Within a search for surface states (r²SCAN), CaBePF [P4/nmm] is found to have a calculated extent of unoccupied surface states into the band gap of 0.00 eV, a calculated in-gap extent of occupied surface states above the bulk VBM of 0.09 eV and a calculated portion of the bandgap spanned by surface states of 0.09 eV.